Within r2SCAN+rVV10 with HSE06 band edges, Ni on W's site in WMoSe4 (P-6m2) (remark: further charges may be stable) is found to have an ε(+1/0) − E<sub>v</sub> of 0.21 eV, an E<sub>c</sub> − ε(+1/0) of 1.21 eV, an ε(0/-1) − E<sub>v</sub> of 0.73 eV and an E<sub>c</sub> − ε(0/-1) of 0.69 eV. A Mo antisite on the Zn site in ZnMo<sub>2</sub>O<sub>7</sub> (#4) was studied in HSE06, where its ε(+1/0) − E<sub>v</sub> equals 3.93 eV, its E<sub>c</sub> − ε(+1/0) equals 0.93 eV, its ε(0/-1) − E<sub>v</sub> equals 4.24 eV and its E<sub>c</sub> − ε(0/-1) equals 0.61 eV. A H interstitial in ottemannite tin sesquisulfide was studied in r2SCAN+rVV10 with HSE06 band edges (remark: further charges may be stable), where its ε(+1/-1) − E<sub>v</sub> equals 0.99 eV and its E<sub>c</sub> − ε(+1/-1) equals 0.26 eV. A (010)-oriented surface of Y<sub>3</sub>AlO<sub>6</sub> (#36) (top layer 2 O, then O, from the bulk band edges) was studied in HSE06, where its IP equals 7.95 eV. Within HSE06, the (110) surface of thiospinel CoRh2S4 (Fd-3m) (ending in CoRhS2 over S, from the bulk band edges) is found to have an IP of 6.26 eV. Li on Hg's site in Hg2CdZnS4 (I-42m) (in the growth that favours it most) was studied in r2SCAN with HSE06 band edges, where its midgap formation energy equals 0.29 eV. A (001)-oriented surface of SrGa<sub>2</sub>As<sub>2</sub> (#10) (top layer Ga, then As and Sr, from the bulk band edges) was studied in r2SCAN, where its CBM depth below vacuum equals 2.80 eV. Within r2SCAN with HSE06 band edges, a Bi vacancy in cubic antiperovskite Ca<sub>3</sub>BiN (remark: further charges may be stable) is found to have an ε(+2/+1) − E<sub>v</sub> of 0.13 eV, an E<sub>c</sub> − ε(+2/+1) of 0.92 eV, an ε(+1/0) − E<sub>v</sub> of 1.04 eV and an E<sub>c</sub> − ε(+1/0) of 0.01 eV.